Calculated properties

PBE+U predicts that rutile-type F2Ni (remark: in its own antiferromagnetic order) has a magnetic moment per atom of 0.00 Bohr magnetons per atom.
HSE06 predicts that intermetallic ScOs2 (space group P63/mmc) has a magnetic moment per atom of 0.13 Bohr magnetons per atom.
r²SCAN+rVV10 predicts that CdI2-type Cl2V (space group P-3m1) (remark: in its own antiferromagnetic order) has a magnetic moment per atom of 0.00 Bohr magnetons per atom.
HSEsol gives penroseite (NiSe2) (remark: in its own antiferromagnetic order) a magnetic moment per atom of 0.00 Bohr magnetons per atom.
revPBE predicts that manganese zinc arsenide (Mn2ZnAs2) (space group P-3m1) (remark: in its own antiferromagnetic order) has a magnetic moment per atom of 0.00 Bohr magnetons per atom.
r²SCAN+rVV10 gives monoclinic CuO (space group C2/c) (remark: in its own antiferromagnetic order) a magnetic moment per atom of 0.00 Bohr magnetons per atom.
revPBE gives α-Mn3O4 (remark: in its own antiferromagnetic order) a magnetic moment per atom of 0.00 Bohr magnetons per atom. Measurements on it find a saturation moment per atom of 0.264 μB (body-centred tetragonal, 0 K).
BEEF-vdW gives cerium telluride (CeTe3) (space group Cmcm) (remark: in its own antiferromagnetic order) a magnetic moment per atom of 0.00 Bohr magnetons per atom.
rVV10 predicts that Mn3S12Sb4Sm2 (space group C2/m) (remark: in its own antiferromagnetic order; 4f moments left out) has a magnetic moment per atom of 0.00 Bohr magnetons per atom.
vdW-DF3-opt2 predicts that tetragonal KO2 (space group I4/mmm) has a magnetic moment per atom of 0.33 Bohr magnetons per atom.
vdW-DF3-opt2 gives lanthanum nickel oxide (La4Ni3O10) (space group Cmce) (remark: in its own antiferromagnetic order) a magnetic moment per atom of 0.00 Bohr magnetons per atom.
AM05 predicts that CeRhAs (space group Pnma) has a magnetic moment per atom of 0.00 Bohr magnetons per atom.